Q: What does DFT (r2SCAN) give for LaAgCu₂F₈ (#82) (remark: has imaginary modes; without LO-TO splitting)?
A: The maximum zone-center phonon frequency (no LO-TO splitting) is 515 cm^-1.